Crystal & Space group & System & Functional & Result \\
\hline
Cs3LaCl6 & Fm-3m & - & HSE06 & calculated minimum vertical gap between the valence and conduction bands 6.08 eV \\
lithium aluminum disulfide & I-42d, tetragonal & - & r2SCAN & formation enthalpy -1.48 eV/atom \\
L12 CuAu$_3$ & - & element: Au & r2SCAN & mean Au 4f7/2 core-level shift due to screening -0.02 eV \\
Ti2Nb3Tc & P4/mmm & - & r2SCAN & atomic volume 16.8 Å^3/atom \\